Simulation summary

monoclinic Zr$_2$TiS$_6$ (C2/m) was studied in r²SCAN+D3(BJ), where its calculated density equals 3.616 g/cm3, its mean nearest-neighbour distance equals 2.484 Å, its unit-cell edge length a equals 13.15 Å, its lattice constant b equals 3.591 Å, its c-axis length equals 8.505 Å and its β (conventional cell) equals 104.9 deg. hexagonal IrLu (P6$_3$/mmc) was studied in AM05, where its density of states within about 0.2 eV of the Fermi energy equals 0.959 states/eV per atom and its ⟨v$_F$⟩ equals 3.759 10⁵ m/s. Within DFT-PBEsol, BaAl (Imma) is found to have a V/N of 31.6 Å³ per atom. Experimentally, unstrained Co2MnSi (Fm-3m) has a saturation moment per atom of 1.27 μB. Heusler Co$_2$MnSi (-0.5% biaxial strain in the (001) plane) was studied in DFT-PBEsol, where its net magnetic moment μ equals 1.25 μB/atom.